ωB97M-V//ωB97X-D3(BJ) predicts that gaseous ReH2 (name: rhenium dihydride) (remark: a ground state's spin is unsure) has an energy change on structural relaxation of the cation after vertical ionization of -1.42 eV and an energy change of the anion on relaxation from the neutral geometry of -0.10 eV. scalar-relativistic r²SCAN gives the isolated neutral La–Ta diatomic system (lowest-energy state found, separate α and β spatial orbitals) a difference between the numbers of majority- and minority-spin electrons at 0.9 Å of 0.00, a difference between the numbers of majority- and minority-spin electrons at 1 Å of 0.00, a difference between the numbers of majority- and minority-spin electrons at 1.1 Å of 0.00, a difference between the numbers of majority- and minority-spin electrons at 1.2 Å of 2, a difference between the numbers of majority- and minority-spin electrons at 1.3 Å of 2 and a difference between the numbers of majority- and minority-spin electrons at 1.4 Å of 2.